Q: What does vdW-DF2 give for Pd6BBi2 [Fm-3m, cubic] (remark: doubtful: it includes the strain energy of another functional's geometry)?
A: The formation energy is 0.0 eV/atom.

Task: estimate the SevenNet-l3i5 (machine-learned potential) result for AgAu3O6 [P1, triclinic].
Answer: formation energy 0.0 eV/atom

Q: What does DFT (r2SCAN) give for LaBS3 [P2_1/m, monoclinic]?
A: The formation energy is -1.5 eV/atom.

Q: What does rVV10 give for a two-dimensional crystal of Ge2ZrF8 [C2/m, monoclinic] (1-layer)?
A: The formation energy is -2.9 eV/atom.

Task: estimate the hybrid DFT (HSE06) result for HfCo4As2 [P4_2/mnm, tetragonal] (remark: doubtful: it includes the strain energy of another functional's geometry).
Answer: formation energy -0.4 eV/atom

Q: What does AM05 give for MgRh6SiAs3 [P-6m2, hexagonal] (remark: doubtful: it includes the strain energy of another functional's geometry)?
A: The formation energy is -0.7 eV/atom.

Task: estimate the hybrid DFT (HSE06) result for CsHgInCl6 [P312, trigonal].
Answer: formation energy -1.3 eV/atom

Q: What does rev-vdW-DF2 give for a two-dimensional crystal of In2Ga4Te3Se3 [Cm, monoclinic] (1-layer)?
A: The formation energy is -0.3 eV/atom.

Q: What does hybrid DFT (HSE06) give for Rb2MgFeH6 [P-3m1, trigonal]?
A: The formation energy is -0.3 eV/atom.

Task: estimate the MACE-MPA-0 (machine-learned potential) result for TaRh6Pt5 [Cmmm, orthorhombic].
Answer: formation energy -0.3 eV/atom

Task: estimate the DFT (r2SCAN) result for Y4Au6SiGe [Fmm2, orthorhombic].
Answer: formation energy -0.9 eV/atom

Task: estimate the DFT (r2SCAN) result for Ta3Mo [Pmma].
Answer: formation energy -0.1 eV/atom

Task: estimate the MACE-MPA-0+D3(BJ) (machine-learned potential) result for PbTi3O7 [P2_1/m, monoclinic].
Answer: formation energy -2.9 eV/atom

Q: What does SevenNet-0 (machine-learned potential) give for FeCoPt6Ni6 [Cm, monoclinic]?
A: The formation energy is 0.1 eV/atom.

Task: estimate the r2SCAN+rVV10 result for Co2Ge (dicobalt germanide) [Pnma, orthorhombic] (remark: doubtful: it includes the strain energy of another functional's geometry).
Answer: formation energy 0.0 eV/atom

Task: estimate the MACE-MPA-0 (machine-learned potential) result for BaCuCrTe3 [P21/m].
Answer: formation energy -0.7 eV/atom

Task: estimate the TM result for HRhS2 [Pmn2_1, orthorhombic] (remark: doubtful: it includes the strain energy of another functional's geometry).
Answer: formation energy -0.4 eV/atom

Q: What does DFT (PBEsol) give for Y6RuSb2 [P-62m, hexagonal]?
A: The formation energy is -0.7 eV/atom.

Q: What does DFT (r2SCAN) give for La3IrNi2Sn3 [P-62m, hexagonal]?
A: The formation energy is -0.7 eV/atom.

Q: What does DFT (PBEsol) give for ZrBi [P4/nmm, tetragonal]?
A: The formation energy is -0.4 eV/atom.

Q: What does optB88-vdW give for Hf2RuAu6 [C2/m, monoclinic] (remark: doubtful: it includes the strain energy of another functional's geometry)?
A: The formation energy is -0.4 eV/atom.

Q: What does PET-OMat-S (machine-learned potential) give for Y8CoIr3Pd2 [Pm, monoclinic]?
A: The formation energy is -0.7 eV/atom.

Task: estimate the rev-vdW-DF2 result for Sc4Te3S9 [Cm, monoclinic].
Answer: formation energy -1.2 eV/atom

Q: What does vdW-DF-cx give for Sr5Ca3Ni4 [P1, triclinic] (remark: doubtful: it includes the strain energy of another functional's geometry)?
A: The formation energy is 0.0 eV/atom.